Formula, Symmetry, Theory, Result
Ni1 P4 V3, Pm, r2SCAN, product of resistivity and electron mean free path along the least favourable axis 42.4 ×10⁻¹⁶ Ω m²; spin polarization of the current -28 %
Ca3Pd4Zn2, C2/m, r2SCAN, product of resistivity and electron mean free path along the least favourable axis 22.8 ×10⁻¹⁶ Ω m²
BaNi, R-3m, r²SCAN+rVV10, product of resistivity and electron mean free path along the least favourable axis 64.7 ×10⁻¹⁶ Ω m²
Cu1 Ir1 Mg2, P4/mmm, r2SCAN, product of resistivity and electron mean free path along the least favourable axis 13.9 ×10⁻¹⁶ Ω m²
Eu2Co(SO4)2(TeO3)2, P-1, r²SCAN+U, product of resistivity and electron mean free path along the least favourable axis 637 ×10⁻¹⁶ Ω m²; spin polarization of the current 100 %
Zr2RhPt5, Pbam, r2SCAN, product of resistivity and electron mean free path along the least favourable axis 21.2 ×10⁻¹⁶ Ω m²
Nb3W4Mo4, C2/m, r2SCAN, product of resistivity and electron mean free path along the least favourable axis 9.96 ×10⁻¹⁶ Ω m²
LaNiSi, P63/mmc, r2SCAN, product of resistivity and electron mean free path along the least favourable axis 26.8 ×10⁻¹⁶ Ω m²